Computed values

clean Ir(111) surface, surface Ir atom (bonded to 9 Ir, and to C and Co of the adsorbate; 0.2 Å above the adsorbate-free surface's top heavy atom) beside intact adsorbed CoCp2, surface coverage 0.98 nm⁻² / r2SCAN ΔSCF on r2SCAN+rVV10 geometries (remark: its lab check passed, but had no case like this; partly dissociated, with a bond stretched by over 18%) / Ir 4f7/2 core-level binding energy (CLBE, Fermi-level reference, aligned to one measured peak): 60.52 eV / E<sub>B</sub>(Ir 4f7/2) − E<sub>B</sub>(substrate Ir 4f7/2): -0.29 eV / Ir 4f7/2 core-level shift excluding final-state screening, relative to the same line of the substrate: -0.39 eV / core-hole screening contribution to the Ir 4f7/2 BE shift relative to the substrate signal: 0.10 eV